Calculated properties

We ran HSE06 on Be4N3Na (Cmcm) and found that its calculated lowest direct bandgap is 5.50 eV.

We ran HSE06 on CuBeSCl (R3m) and found that its calculated lowest direct bandgap is 4.15 eV.

We ran HSE06 on Ir2LaO6 (P-31m) and found that its calculated lowest direct bandgap is 0.81 eV.

We ran HSE06 on Cu2O4Si (I41/a) and found that its calculated lowest direct bandgap is 3.60 eV.